Simulation summary

C on Si's site with added H near the interface of SiO2 on Si0.75Ge0.25(001) strained to Si, 3.5 Å deep in Si0.75Ge0.25, measured from interface 1; r2SCAN meta-GGA (remark: one site in one model; the same calculation in HSE06 missed its lab check); Fermi level position above the Si0.75Ge0.25 VBM where the stable charge state changes between 0 and -1 0.38 eV